Calculated properties

HSE06 gives monoclinic Li2CaBr4(110) surface [C2/m] (t_film = 8.1 Å) an EA of 2.19 eV.

r²SCAN+rVV10 predicts that tetragonal MgTi2Mo(110) surface [P4/mmm] (t_film = 9.1 Å) has a work function Φ of 4.39 eV.

PBEsol predicts that a neutral Rh-on-Sn antisite (7-fold site) in cubic Rh3Sn7 [Im-3m] (rhodium-rich, 40 atoms/cell) (remark: doubtful) has a ΔE_f of -0.38 eV.

PBEsol predicts that tetragonal MgCdPbHgSe4 [I-4] (remark: doubtful: the cell and its end members may not have kept one structure) has a mixing energy relative to MgCd2HgSe4 and MgPb2HgSe4 in the I-42m structure of 4.102 meV atom⁻¹.